DFT results

When TaSeS (space group P3m1) is calculated with optB86b-vdW, the density is 7.91 g/cm³, the energy above competing phases is 24 meV/atom and the states at Fermi level is 0.54 per eV per atom.
We ran r2SCAN on ScTi2Ir2B2 (space group Cmmm) and found that its density is 10.30 g/cm³, its energy above competing phases is 34 meV/atom, its cohesive energy is 6.75 eV/atom and its states at Fermi level is 0.32 per eV per atom.
Measurements on CaI2 (P-3m1) find a density of 3.95 g/cm³ (293 K) and a cohesive energy of 224.7 kcal/mol, or 3.248 eV per atom. When calcium iodide (space group Pbca) is calculated with r2SCAN, the density is 3.82 g/cm³, the energy above competing phases is 43 meV/atom and the cohesive energy is 3.35 eV/atom.
Measurements on Pt2Si (α, ZrH2 type, I4/mmm) find a density of 15.196 g/cm³ (at 34 at.% Si, X-ray density). When diplatinum silicide (space group Fm-3m) is calculated with r2SCAN+rVV10, the density is 15.16 g/cm³, the cohesive energy is 6.42 eV/atom and the states at Fermi level is 0.654 per eV per atom.
When LiMoN2 (space group R3m) is calculated with r2SCAN, the density is 5.63 g/cm³ and the states at Fermi level is 0.603 per eV per atom.
We ran r2SCAN on LiZnGa (space group P6_3/mmc) and found that its density is 5.07 g/cm³, its cohesive energy is 2.20 eV/atom and its states at Fermi level is 0.24 per eV per atom.
When zirconium phosphite (space group P-3m1) is calculated with r2SCAN, the density is 2.89 g/cm³, the energy above competing phases is -25 meV/atom and the cohesive energy is 5.42 eV/atom.
When NaAg2BiCl6 (space group R-3) is calculated with r2SCAN+rVV10, the density is 4.28 g/cm³, the energy above competing phases is 13 meV/atom and the cohesive energy is 2.94 eV/atom.
We ran PBE on Li2PdZn (space group F-43m) and found that its density is 5.41 g/cm³, its energy above competing phases is -55 meV/atom, its cohesive energy is 2.45 eV/atom and its states at Fermi level is 0.32 per eV per atom.
We ran r2SCAN on La2AcNpO8 (space group P2_1/m) and found that its density is 7.14 g/cm³, its energy above competing phases is 104 meV/atom and its cohesive energy is 6.55 eV/atom.
When KTe3 (space group C2/m) is calculated with r2SCAN+rVV10, the density is 4.31 g/cm³, the cohesive energy is 2.56 eV/atom and the states at Fermi level is 0.437 per eV per atom.
We ran r2SCAN on LiPtBe2 (space group Fm-3m) and found that its density is 8.62 g/cm³, its energy above competing phases is 19 meV/atom, its cohesive energy is 4.24 eV/atom and its states at Fermi level is 0.29 per eV per atom.
We ran r2SCAN on La2CeO4Se (space group P4/mmm) and found that its density is 6.55 g/cm³, its energy above competing phases is 14 meV/atom and its cohesive energy is 6.72 eV/atom.
When Ba2SrCl6 (space group P-62m) is calculated with r2SCAN+rVV10, the density is 3.88 g/cm³ and the cohesive energy is 4.59 eV/atom.
In the lab, In2Se3 (P63/mmc) shows a density of 5.67 g/cm³. In the lab, In2Se3 (phase not stated) shows a cohesive energy of 3.05 eV per atom (heats of formation). When indium(III) selenide (space group R3m) is calculated with r2SCAN+rVV10, the density is 5.68 g/cm³ and the cohesive energy is 3.36 eV/atom.
We ran r2SCAN on Mn2AgAu (space group I4/mmm) and found that its density is 10.45 g/cm³, its energy above competing phases is 92 meV/atom, its cohesive energy is 3.35 eV/atom and its states at Fermi level is 0.35 per eV per atom.
As measured, NaMnO2 (β, Pmmn) has a density of 4.2 g/cm³. We ran r2SCAN+U on α-sodium manganese dioxide and found that its density is 4.23 g/cm³ and its energy above competing phases is -70 meV/atom.
When ordered K0.5Na0.5CN (space group R-3m) is calculated with r2SCAN+rVV10, the density is 1.67 g/cm³, the energy above competing phases is 206 meV/atom and the cohesive energy is 4.82 eV/atom.
When Ca3In (space group Pm-3m) is calculated with r2SCAN, the density is 2.96 g/cm³, the energy above competing phases is 106 meV/atom, the cohesive energy is 2.44 eV/atom and the states at Fermi level is 0.94 per eV per atom.
We ran r2SCAN on NaAlSiS4 (space group I-4) and found that its density is 2.16 g/cm³ and its cohesive energy is 4.16 eV/atom.
We ran r2SCAN on Ni5GaSb (space group P4/mmm) and found that its density is 8.89 g/cm³, its energy above competing phases is 47 meV/atom, its cohesive energy is 4.28 eV/atom and its states at Fermi level is 0.34 per eV per atom.
We ran r2SCAN+rVV10 on CaCuSbH (space group P4/nmm) and found that its density is 5.23 g/cm³, its energy above competing phases is 60 meV/atom, its cohesive energy is 3.40 eV/atom and its states at Fermi level is 0.20 per eV per atom.
When PdHg2 (space group Fm-3m) is calculated with PBEsol, the density is 13.11 g/cm³ and the states at Fermi level is 0.34 per eV per atom.
When ZrV2O7 (cubic, Pa-3) is measured, the density is 3.0223 g/cm³ (ceramic, 300 K, XRD Rietveld refinement). We ran r2SCAN on zirconium vanadate (space group R-3m) and found that its density is 2.56 g/cm³, its energy above competing phases is -34 meV/atom and its cohesive energy is 6.38 eV/atom.
When LiScCu2 (space group Fm-3m) is calculated with PBE, the density is 4.81 g/cm³, the energy above competing phases is 90 meV/atom, the cohesive energy is 3.30 eV/atom and the states at Fermi level is 0.85 per eV per atom.
We ran LDA on ScGeS3 (space group R-3) and found that its density is 3.48 g/cm³.
We ran vdW-DF-cx on Ge2As2Se3S2 (space group P-3m1) and found that its density is 5.16 g/cm³.
When SrSnF4 (space group P4/nmm) is calculated with r2SCAN, the density is 4.91 g/cm³, the energy above competing phases is 27 meV/atom and the cohesive energy is 4.74 eV/atom.
We ran r2SCAN+rVV10 on LiMgBi (space group F-43m) and found that its density is 5.87 g/cm³, its cohesive energy is 2.31 eV/atom and its states at Fermi level is 0.215 per eV per atom.
When ThBeGe (space group P6_3/mmc) is calculated with r2SCAN, the density is 8.87 g/cm³, the energy above competing phases is -83 meV/atom, the cohesive energy is 5.25 eV/atom and the states at Fermi level is 0.18 per eV per atom.
When Ca2RhH7 (space group R-3m) is calculated with r2SCAN, the density is 2.27 g/cm³ and the cohesive energy is 3.16 eV/atom.
When Ho3ScO6 (space group R-3) is calculated with r2SCAN, the density is 7.63 g/cm³ and the energy above competing phases is -7 meV/atom.